Task: estimate the r²SCAN+rVV10 result for RuO4 on amorphous SiO2 bearing 2.1 nm⁻² –OSi(CH3)3 and 2.1 nm⁻² OH (intact molecule, surface coverage 0.69 nm^-2) (remark: distant slab atoms move, so it may depend on the cell's size; one small patch, and a learned potential made the glass; the surface is metastable, as it has a lower form; at best metastable, as a reacted form is lower in r2SCAN+rVV10).
Answer: net atoms-in-molecules (Bader) charge on the adsorbate -0.04 e and adsorbate-induced shift of the vacuum level 0.07 eV